DFT results

Formula, Symmetry, System, Functional, Result
CuSnSb, P3m1, -, PBEsol, lowest zone-center optical phonon frequency (negative if imaginary) 93.32 1/cm
Ti6CuTe2, P-62m, -, PET-OMAD-S (machine-learned potential), lowest zone-center optical phonon frequency (negative if imaginary) 105.2 1/cm
CdZn2S3, P63mc, -, r²SCAN, "lowest zone-center optical phonon frequency (negative if imaginary) 30.51 1/cm; average lattice thermal conductivity at 300 K 10.26 W/m·K; κL (⊥ c, 300 K) 11.11 W/m·K; average κL at 300 K (isotopically pure) 10.80 W/m·K"
AuCd, Pnma, -, MACE-MPA-0 (machine-learned potential), lowest zone-center optical phonon frequency (negative if imaginary) 39.55 1/cm
BaTa2O6, P-31m, -1.5% biaxial strain in the (11-20) plane, r²SCAN, lowest zone-center optical phonon frequency (negative if imaginary) 22.07 1/cm; one-third of the trace of the high-frequency dielectric tensor 3.739; static refractive index n(0) averaged over directions 1.933
VRu3, P63/mmc, -, SevenNet-l3i5 (machine-learned potential), lowest zone-center optical phonon frequency (negative if imaginary) -34.98 1/cm
BaSrNb2O6, Fm-3m, -, HSE06, lowest zone-center optical phonon frequency (negative if imaginary) 91.15 1/cm
LiCuGa2Se4, I-42m, -, r²SCAN, lowest zone-center optical phonon frequency (negative if imaginary) 71.07 1/cm